First-principles data

r2SCAN+rVV10 run on Tl4ZrS4 (#2) finished: electron mass (at 18° from c) = 0.53 m_e, electron mass (at 23° from [1−10]) = 0.82 m_e, electron mass (at 31° from the normal to the bc plane) = 2.4 m_e